DFT results

crystal  space group  case  theory  remark  result  observed
Ti6CuGa2  P-62m  Ti-site Hf (12-fold site), site fraction 1/18  r²SCAN+SOC  -  average DOS within approximately ±0.4 eV of the Fermi level 1.038 states/eV per atom  -
NbCo3  Pmmn  -  MACE-MPA-0 (machine-learned potential)  -  lowest Γ-point phonon frequency excluding acoustic modes (imaginary reported as negative) 104.5 cm-1  -
Pd3In  Pm-3m  In-site Bi, site fraction 1/8  MACE-MPA-0 (machine-learned potential)  -  substitution energy E_sub 0.30 eV  -
Ca2Pd4Ga3Sb  P-4m2  -  r²SCAN+SOC  -  average DOS within approximately ±0.4 eV of the Fermi level 0.429 states/eV per atom  -
FeCo5Ni2  I4/mmm  -  MACE-MPA-0 (machine-learned potential)  -  ΔH_f 0.02 eV/atom  -
TiTa2Ru4Al  R-3m  -  PET-MAD-S 1.6 (machine-learned potential)  -  volume 15.0 Å³/atom  -
Ga4B2As3Sb3  P3m1  -  vdW-DF-cx  -  calculated E_gap (HOMO-LUMO) 0.000 eV  -
V2TiMoS8  Pmm2  S-site P (next to 2 Mo and 1 V), 12.5% P-doped  r²SCAN+D3(BJ)  -  lattice parameter a 3.276 Å; length of lattice vector b 11.31 Å; length of lattice vector c 5.697 Å; doped-site bond distance d_avg, averaged over the 3 nearest neighbours 2.343 Å; relative change in volume per atom -2.502 %  -
ordered GaP0.25As0.25Sb0.5  Amm2  neutral interstitial Ga, 32 atoms per supercell  PBEsol+D3  -  calculated E_gap (HOMO-LUMO) 0.000 eV  -
ScIr2Ga4  R-3m  (0001) facet, 6.9 Å thick layer  r²SCAN+D3(BJ)+SOC  -  specific surface energy 1.76 J m-2  -
CrIr7  Fm-3m  Pt substituting for Ir (next to 12 Ir), 1 in 28  PBEsol+DMFT  -  largest persistent d-electron local moment in the paramagnet 1.319 μ_B; largest instantaneous d-electron local moment 2.437 μ_B  -
Zr3NO  R-3  (0001) facet, 15.6 Å thick layer  DFT-PBEsol  -  calculated E_gap 0.00 eV  -
CrAsSe  P213  (001) surface, 12.1 Å film  DFT-PBEsol  -  ionization energy 4.87 eV  -
La4AgPdNi6As8  I-42m  -  DFT-r2SCAN  -  mass density 8.006 g/cm^3; mean nearest-neighbour distance 2.584 Å; lattice parameter a 6.107 Å; length of lattice vector c 19.15 Å; average bond length from Pd to its 4 closest atoms 2.520 Å; average bond length from Ag to its 4 closest atoms 2.578 Å  -
Ba4OBr6  P6_3mc  Ba-site Cs (10-fold site), site fraction 1/16  DFT-HSE06  -  substitution energy E_sub 4.05 eV  -
barium aluminate (BaAl2O4)  P6_322  -  DFT-HSE06  -  lattice parameter a 5.209 Å; length of lattice vector c 8.888 Å  a = 5.218 Å (hexagonal, subcell; superstructure doubles a, X-ray diffraction)
Sr4IrO6  R-3c  Ir-site Sn, site fraction 1/4  MS0  doubtful: it includes the strain energy of another functional's geometry  substitution energy E_sub -3.02 eV  -
ScV2B6  P6/mmm  -  MVS  -  average DOS within approximately ±0.2 eV of the Fermi level 0.301 states/eV per atom  -
Mo2P3  P-6m2  neutral P vacancy (4-fold site), 35-atom cell  DFT-HSE06  -  average DOS within approximately ±0.4 eV of the Fermi level 0.229 states/eV per atom  -
ordered CdSe0.5Te0.5  Pmm2  Se-site Cl (site 2 of 3), site fraction 1/6  DFT-HSE06  -  calculated maximum gap around the Fermi energy 0.991 eV; calculated E_gap (HOMO-LUMO) 0.000 eV  -
Ge2Si7C  Imm2  -  HISS  -  calculated maximum gap around the Fermi energy 0.754 eV; calculated E_gap (HOMO-LUMO) 0.754 eV  -
Mn3Al2Si3  P-1  Si-site P (next to 1 Al and 6 Mn), site fraction 1/12  PBEsol+DMFT  doubtful: the result may owe much to the strain of another method's geometry  largest persistent d-electron local moment in the paramagnet 1.040 μ_B; largest instantaneous d-electron local moment 2.148 μ_B  -
Ag3CuAl3  I4mm  (110) facet, 4.2 Å thick layer  HISS  -  vacuum work function 4.18 eV  -
ordered Cd0.8Hg0.2S0.4Se0.6  R3m  -  DFT-PBEsol  -  elastic stiffness coefficient c44 13.66 GPa; Poisson's ratio (Hill) 0.371; longitudinal sound speed in the polycrystalline material 3.609 km s⁻¹; transverse sound velocity v_t of the polycrystalline aggregate 1.634 km s⁻¹; Debye temperature (elastic) 182.9 K  -